When a defect pair of phosphorus replacing carbon and scandium replacing silicon (PC–ScSi) in 4H-silicon carbide (space group P63mc, No. 186) (4H stacking, q = 0, on lattice sites C (4 × Si, d = 1.89 Å) and Si (4 × C, d = 1.88–1.89 Å)) is calculated with r2SCAN (remark: such values missed their lab check), the initial-state C 1s core-level shift (CLS) in binding energy vs. pristine bulk, mean over 2 atoms 4.9 Å from the defect centre is -0.23 eV and the initial-state shift in Si 2p core-electron binding energy (ΔCEBE) from its perfect-crystal value, for a single atom 5.5 Å from the defect center is 0.32 eV.
When a defect pair of a substitutional boron atom and a substitutional silicon atom (BC–SiC) in diamond (carbon) (defect charge of +1) is calculated with r2SCAN (remark: such values missed their lab check; one k-point can split like atoms by about 0.3 eV), the initial-state C 1s core-level shift (CLS) in binding energy vs. pristine bulk, mean over 3 atoms 1.8 Å from the defect centre is 0.64 eV, the initial-state C 1s core-level shift (CLS) in binding energy vs. pristine bulk, mean over 3 atoms 2.2 Å from the defect centre is -0.24 eV, the initial-state C 1s core-level shift (CLS) in binding energy vs. pristine bulk, mean over 2 atoms 2.8 Å from the defect centre is 0.73 eV, the initial-state C 1s core-level shift (CLS) in binding energy vs. pristine bulk, mean over 3 atoms 3.0 Å from the defect centre is 1.35 eV and the initial-state C 1s core-level shift (CLS) in binding energy vs. pristine bulk, mean over 6 atoms 3.4 Å from the defect centre is 0.89 eV.